r²SCAN+U run on AsCuFeO₆ in C2/c, #15 finished: mean on site force constant (Cu) = 143 N/m, mean on site force constant (Fe) = 513 N/m, mean on site force constant (As) = 494 N/m, mean on site force constant (O) = 245 N/m
r2SCAN run on Ag₄O₄Si in P4₂/n, #86 finished: mean on site force constant (Ag) = 108 N/m, mean on site force constant (Si) = 649 N/m, mean on site force constant (O) = 266 N/m
r²SCAN+U run on BaCr₂NiO₈ in R3̄, #148 finished: mean on site force constant (Ba) = 65 N/m, mean on site force constant (Ni) = 177 N/m, mean on site force constant (Cr) = 995 N/m, mean on site force constant (O) = 269 N/m
r2SCAN run on F₆PdZr in R3̄, #148 finished: mean on site force constant (Pd) = 224 N/m, mean on site force constant (Zr) = 449 N/m, mean on site force constant (F) = 119 N/m
r2SCAN run on AuCu₂InS₄ in I4̄2m, #121 finished: mean on site force constant (Cu) = 88 N/m, mean on site force constant (Au) = 61 N/m, mean on site force constant (In) = 137 N/m, mean on site force constant (S) = 134 N/m
r2SCAN run on BiAlO3 in Pmc21 finished: mean on site force constant (Bi) = 206 N/m, mean on site force constant (Al) = 312 N/m, mean on site force constant (O) = 210 N/m
r2SCAN run on CuKO₄P in Cmce, #64 finished: mean on site force constant (K) = 37 N/m, mean on site force constant (Cu) = 238 N/m, mean on site force constant (P) = 965 N/m, mean on site force constant (O) = 331 N/m
r2SCAN run on CuHfSn in P6₃mc, #186 finished: mean on site force constant (Hf) = 136 N/m, mean on site force constant (Cu) = 85 N/m, mean on site force constant (Sn) = 162 N/m
r2SCAN run on MgZr(PO₄)₂·4H₂O in P1̄, #2 finished: mean on site force constant (Mg) = 187 N/m, mean on site force constant (Zr) = 393 N/m, mean on site force constant (H) = 267 N/m, mean on site force constant (P) = 1013 N/m, mean on site force constant (O) = 423 N/m
r²SCAN+rVV10 run on C₈H₆O₂N₂S₄ in P1̄, #2 finished: mean on site force constant (C) = 727 N/m, mean on site force constant (H) = 230 N/m, mean on site force constant (O) = 457 N/m, mean on site force constant (N) = 730 N/m, mean on site force constant (S) = 266 N/m
r²SCAN+U run on Na2MnSiO4 in Pc finished: mean on site force constant (Na) = 66 N/m, mean on site force constant (Mn) = 182 N/m, mean on site force constant (Si) = 711 N/m, mean on site force constant (O) = 267 N/m
r²SCAN+U run on NiO₂₄P₆Ti₃V₂ in R3, #146 finished: mean on site force constant (Ni) = 222 N/m, mean on site force constant (Ti) = 404 N/m, mean on site force constant (V) = 179 N/m, mean on site force constant (P) = 988 N/m, mean on site force constant (O) = 354 N/m
r2SCAN run on Na₄P₂S₆ in C2/m, #12 finished: mean on site force constant (Na) = 33 N/m, mean on site force constant (P) = 380 N/m, mean on site force constant (S) = 140 N/m
r2SCAN run on Fe₂HfSi₂ in Pbcm, #57 finished: mean on site force constant (Hf) = 194 N/m, mean on site force constant (Fe) = 176 N/m, mean on site force constant (Si) = 196 N/m
r2SCAN run on O₃SeZn in Pbca, #61 finished: mean on site force constant (Zn) = 149 N/m, mean on site force constant (Se) = 540 N/m, mean on site force constant (O) = 234 N/m
r2SCAN run on K₂Pd₃S₄ in Fddd, #70 finished: mean on site force constant (K) = 17 N/m, mean on site force constant (Pd) = 188 N/m, mean on site force constant (S) = 130 N/m
r²SCAN+rVV10 run on CdCu₂SnTe₄ in I4̄2m, #121 finished: mean on site force constant (Cu) = 65 N/m, mean on site force constant (Cd) = 76 N/m, mean on site force constant (Sn) = 143 N/m, mean on site force constant (Te) = 118 N/m
r2SCAN run on Li2Si2O5 in Pbcn finished: mean on site force constant (Li) = 74 N/m, mean on site force constant (Si) = 771 N/m, mean on site force constant (O) = 358 N/m
r2SCAN run on ClNa₃O₄W in P4/nmm, #129 finished: mean on site force constant (Na) = 49 N/m, mean on site force constant (W) = 1071 N/m, mean on site force constant (O) = 269 N/m, mean on site force constant (Cl) = 58 N/m
r²SCAN+rVV10 run on Ag₂MgSiTe₄ in I4̄2m, #121 finished: mean on site force constant (Ag) = 56 N/m, mean on site force constant (Mg) = 68 N/m, mean on site force constant (Si) = 172 N/m, mean on site force constant (Te) = 115 N/m
r2SCAN run on La₄O₈Si in Pnma, #62 finished: mean on site force constant (La) = 208 N/m, mean on site force constant (Si) = 671 N/m, mean on site force constant (O) = 183 N/m
r2SCAN run on Li₈O₆Ta in P1̄, #2 finished: mean on site force constant (Li) = 91 N/m, mean on site force constant (Ta) = 429 N/m, mean on site force constant (O) = 173 N/m
r2SCAN run on Sc3AlO6 in R-3 finished: mean on site force constant (Sc) = 284 N/m, mean on site force constant (Al) = 296 N/m, mean on site force constant (O) = 220 N/m
r2SCAN run on LiN₂P in I4̄2d, #122 finished: mean on site force constant (Li) = 70 N/m, mean on site force constant (P) = 773 N/m, mean on site force constant (N) = 435 N/m
r2SCAN run on AsCu₃S₃Se in Cm, #8 finished: mean on site force constant (Cu) = 70 N/m, mean on site force constant (As) = 187 N/m, mean on site force constant (Se) = 125 N/m, mean on site force constant (S) = 131 N/m
r2SCAN run on SrCuO2(O2) in P-1 finished: mean on site force constant (Sr) = 106 N/m, mean on site force constant (Cu) = 407 N/m, mean on site force constant (O) = 241 N/m
r²SCAN+U run on CoO₉Sr₃Ti₂ in P3̄m1, #164 finished: mean on site force constant (Sr) = 108 N/m, mean on site force constant (Co) = 459 N/m, mean on site force constant (Ti) = 297 N/m, mean on site force constant (O) = 176 N/m
r2SCAN run on ullmannite-type BiIrTe finished: mean on site force constant (Bi) = 177 N/m, mean on site force constant (Ir) = 212 N/m, mean on site force constant (Te) = 183 N/m
r²SCAN+rVV10 run on AsBiCaMg₂ in P3m1, #156 finished: mean on site force constant (Ca) = 57 N/m, mean on site force constant (Mg) = 77 N/m, mean on site force constant (Bi) = 106 N/m, mean on site force constant (As) = 91 N/m
r2SCAN run on Ca2Bi2O2S3 in C2/m finished: mean on site force constant (Ca) = 98 N/m, mean on site force constant (Bi) = 156 N/m, mean on site force constant (O) = 141 N/m, mean on site force constant (S) = 75 N/m
r2SCAN run on Mn5Si3-type Si₃V₅ finished: mean on site force constant (V) = 207 N/m, mean on site force constant (Si) = 225 N/m
r2SCAN run on FeGeRuTi in F4̄3m, #216 finished: mean on site force constant (Ti) = 214 N/m, mean on site force constant (Fe) = 183 N/m, mean on site force constant (Ru) = 271 N/m, mean on site force constant (Ge) = 183 N/m